Calculated properties

| crystal | case | functional | remark | result |
|---|---|---|---|---|
| near-interface Ge vacancy, SiO2 on relaxed (001) Si0.25Ge0.75 | d_int = 9.0 Å in Si0.25Ge0.75 (interface #2), 1NN shell: 3 Ge, 1 Si | HSE06 | one site in one model; a nearby site is lower; a lower state of another sort isn't counted; not converged with the cell's size; this method missed its lab check | U_eff = E(q+1) + E(q−1) − 2E(q) at q = 0 0.35 eV; U_eff = E(q+1) + E(q−1) − 2E(q) at q = -1 0.20 eV; U_eff = E(q+1) + E(q−1) − 2E(q) at q = -2 0.50 eV |
| C interstitial near the interface of SiO2 on the (0001) and (000-1) faces of 4H-SiC, model 3 | depth 5.4 Å into 4H-SiC measured from interface 2, the (000-1) C face of 4H-SiC facing SiO2, 1 C and 2 Si bonding partners at charge +2, 4 Si at charge -2 | HSE06 | one site in one model; this method missed its lab check | U_eff = E(q+1) + E(q−1) − 2E(q) at q = +1 0.75 eV; U_eff = E(q+1) + E(q−1) − 2E(q) at q = 0 1.14 eV |
| Ga vacancy near the pseudomorphic Al0.25Ga0.75N/GaN(0001) interface | 3.6 Å into the GaN from interface 1 (Ga-face (0001) GaN against Al0.25Ga0.75N), site bonded to 4 N | TASK | one site in one model; the defect moves or rebonds away from this site; a broken-symmetry spin state; the same calculation in HSE06 missed its lab check | U_eff = E(q+1) + E(q−1) − 2E(q) at q = +2 -1.00 eV; U_eff = E(q+1) + E(q−1) − 2E(q) at q = +1 0.41 eV |
| Ga vacancy near the interface of Al2O3 on In0.5Ga0.5As(001) with As surface termination | interface 1 (Al2O3 on the upper As-terminated (001) face of In0.5Ga0.5As), 2.4 Å into In0.5Ga0.5As, bonded to 4 As | r2SCAN | one site in one model; includes a wider rearrangement of the stack; the carrier is trapped on other atoms nearby; not converged with the cell's size; a lower state of another sort isn't counted; the same calculation in HSE06 missed its lab check | U_eff = E(q+1) + E(q−1) − 2E(q) at q = -1 1.45 eV |
| nitrogen vacancy near the interface of (1-100)-oriented GaN with SiO2 | d_int = 0.5 Å in GaN (interface #1), 1NN shell: 3 Ga, 1 Si | TASK | one site in one model; the same calculation in HSE06 missed its lab check | U_eff = E(q+1) + E(q−1) − 2E(q) at q = -2 0.60 eV |
| vacant O site near the boundary between non-crystalline Y2O3 and non-crystalline SiO2 | distance to interface 1 = 3.0 Å, in a-SiO2, Si coordination number 2 | r2SCAN | one site in one model; a nearby site is lower; a lower state of another sort isn't counted; includes a wider rearrangement of the stack; not converged with the cell's size; the same calculation in HSE06 missed its lab check | U_eff = E(q+1) + E(q−1) − 2E(q) at q = +1 -2.51 eV |
| interstitial H near the interface of Si3N4 on Si(111) | 1.3 Å into the amorphous Si3N4 from interface 2, bonded to 1 N at charge +1, bonded to 1 N at charge -1 | HISS | one site in one model; its rebonding leaves an atom further out short of a bond; the H stays a proton, with its electrons on the stack's own atoms; not converged with the cell's size; the same calculation in HSE06 missed its lab check | U_eff = E(q+1) + E(q−1) − 2E(q) at q = 0 0.16 eV |
| near-interface H interstitial in SiO2/Ge(001) | on the a-SiO2 side, 1.0 Å from interface 2, bonds to O: 1 at charge +1, 1 at charge -1 | HSE06 | one site in one model; includes a wider rearrangement of the stack; the H stays a proton, with its electrons on the stack's own atoms; this method missed its lab check | U_eff = E(q+1) + E(q−1) − 2E(q) at q = 0 0.13 eV |
| C dangling bond with three C back-bonds near the SiO2-on-diamond(111) interface | 0.9 Å into the diamond from interface 1 | TASK | one site in one model; the same calculation in HSE06 failed its lab check on Si and SiC | U_eff = E(q+1) + E(q−1) − 2E(q) at q = 0 3.00 eV |
| interstitial H near the interface of HfO2 on Ga-terminated GaAs(001) | 2.5 Å into the GaAs from interface 2, the lower cation-terminated (001) face of GaAs against HfO2, bonded to 1 As at charge +1, bonded to 1 Ga at charge -1 | HSE06 | one site in one model; this method missed its lab check | U_eff = E(q+1) + E(q−1) − 2E(q) at q = 0 -0.95 eV |
| vacant O site near the boundary between non-crystalline La2O3 and non-crystalline HfO2 | site in the amorphous HfO2 film, 1.3 Å off interface 1, bonds to 3 hafnium and 1 lanthanum | HSE06 | one site in one model; not converged with the cell's size; this method missed its lab check | U_eff = E(q+1) + E(q−1) − 2E(q) at q = -1 -0.06 eV |
| interstitial H near the pseudomorphic Al0.5Ga0.5N/GaN(0001) interface | 0.1 Å into the Al0.5Ga0.5N from interface 2, the N face, (000-1), of GaN against Al0.5Ga0.5N, bonded to 1 Ga + 1 N at charge +1, bonded to 2 Al + 1 Ga at charge -1 | TASK | one site in one model; the same calculation in HSE06 missed its lab check | U_eff = E(q+1) + E(q−1) − 2E(q) at q = 0 -2.07 eV |
| interstitial oxygen near the interface of SiO2 on Si3N4 | on the a-SiO2 side, 0.5 Å from interface 2, bonds to Si: 2 at charge +2, 2 at charge -2 | HSE06 | one site in one model; includes a wider rearrangement of the stack; the defect moves or rebonds away from this site; not converged with the cell's size; this method missed its lab check | U_eff = E(q+1) + E(q−1) − 2E(q) at q = +1 1.03 eV |
| interstitial H near the interface of orthorhombic HfO2(100) on amorphous SiO2 | 0.9 Å into the amorphous SiO2 from interface 1, bonded to 1 O at charge +1, bonded to 1 Si at charge -1 | r2SCAN | one site in one model; the H stays a proton, with its electrons on the stack's own atoms; the same calculation in HSE06 missed its lab check | U_eff = E(q+1) + E(q−1) − 2E(q) at q = 0 -3.61 eV |
| O_i point defect near the interface of a-Al2O3 on a-InGaZnO4 | distance to interface 1 = 4.4 Å, in a-InGaZnO4, CN(O) = 2 at q = +2, CN(Ga) = 2 and CN(Zn) = 1 at q = -2 | r2SCAN | one site in one model; includes a wider rearrangement of the stack; the defect moves or rebonds away from this site; its depth differs with its charge; the same calculation in HSE06 missed its lab check | U_eff = E(q+1) + E(q−1) − 2E(q) at q = +1 -0.20 eV |
| P_In near the pseudomorphic In0.5Ga0.5As/InP(001) heterointerface | InP side of interface 1, depth 6.8 Å, 4 P first neighbours | HSE06 | one site in one model; this method missed its lab check | U_eff = E(q+1) + E(q−1) − 2E(q) at q = +1 0.12 eV; U_eff = E(q+1) + E(q−1) − 2E(q) at q = 0 0.68 eV |
| near-interface H interstitial in HfO2/Ge(001) | 7.0 Å from interface 1 into the Ge, upper Ge(001)–HfO2 interface, q = +1: bonded to 2 Ge, q = -1: bonded to 1 Ge | HISS | one site in one model; the same calculation in HSE06 missed its lab check | U_eff = E(q+1) + E(q−1) − 2E(q) at q = 0 -0.26 eV |
| Cl_i point defect near the interface of a-HfO2 on a-InGaZn4O7 | 3.2 Å into the amorphous InGaZn4O7 from interface 2, bonded to 3 Hf + 1 In + 1 Zn at charge +3, bonded to 2 Zn at charge -1 | r2SCAN | one site in one model; not converged with the cell's size; the same calculation in HSE06 missed its lab check | U_eff = E(q+1) + E(q−1) − 2E(q) at q = 0 0.17 eV |
| an N vacancy near the interface of SiO2 on the polar faces of Al0.25Ga0.75N | 5.8 Å into the Al0.25Ga0.75N from interface 2, the N face, (000-1), of Al0.25Ga0.75N against SiO2, at a site bonded to 2 Al + 2 Ga | r2SCAN | one site in one model; includes a wider rearrangement of the stack; not converged with the cell's size; an unsure charge correction; the same calculation in HSE06 missed its lab check | U_eff = E(q+1) + E(q−1) − 2E(q) at q = +2 -0.11 eV |